Formula; Symmetry; System; Functional; Remark; Surface energy γ [J m⁻²]; experimental value
TiTaNbC3; I4mm; (110) surface, 8.8 Å film; GGA-PBEsol; -; 1.71; -
L10 PtFe (1 1 0); -; film thickness 11.4 Å; PET-OMat-S (machine-learned potential); -; 2.23; -
VLi2O2F (1 1 0); #12; film thickness 7.9 Å; PET-OMAD-S (machine-learned potential); -; 1.17; -
Te2Se (1 0 0); #5; film thickness 7.2 Å; PBE+D3; -; 0.32; -
rock-salt TiN (0 0 1); -; film thickness 6.4 Å; SevenNet-l3i5 (machine-learned potential); -; 1.64; -
Zr2HfN3 (10-10); #164; film thickness 5.5 Å; PET-MAD-S 1.6 (machine-learned potential); -; 2.58; -
TiHfSi4 (0 1 0); #38; film thickness 7.2 Å; GGA-PBEsol; doubtful: it includes the strain energy of another functional's geometry; 2.25; -
IrMo (11-20); #187; film thickness 9.6 Å; GGA-PBE; doubtful: it includes the strain energy of another functional's geometry; 2.99; -
MnRhS4 (0 1 0); #14; film thickness 5.5 Å; PET-OMat-S (machine-learned potential); -; 0.75; -
Al4InP2As3 (11-20); #160; film thickness 6.0 Å; GGA-PBEsol; -; 0.82; -
Ga2Li3 (0001); #166; film thickness 13.8 Å; r²SCAN+D3(BJ); -; 2.21; -
stishovite (SiO2); P42/mnm; (001) surface, 8.1 Å film; GGA-PBE; -; 2.50; SiO2 (phase not stated): mean surface energy 0.287 J/m²
CrB-type NbB (0 0 1); -; film thickness 7.9 Å; GGA-PBE; doubtful: it includes the strain energy of another functional's geometry; 3.18; -
MgHf2N3I; P4/mmm; (110) surface, 6.7 Å film; PET-OMat-S (machine-learned potential); -; 0.59; -
pyrite-type PtP2; Pa-3; (001) surface, 5.7 Å film; r²SCAN; -; 1.34; -
ZnInAlO4; R3m; (11-20) surface, 8.2 Å film; r²SCAN; -; 1.30; -